Simulation summary

r2SCAN run on SrZnBiSb (strontium zinc bismuth antimonide) in No. 139 finished: formation energy = -0.63 eV/atom